[r2SCAN] W5Al (space group Cmmm): density ρ = 16.68 g/cm³, decomposition energy ΔE_d (compound minus competing phases) = 96 meV atom⁻¹, energy of cohesion = 7.20 eV per atom, Fermi-level density of states = 0.42 per eV per atom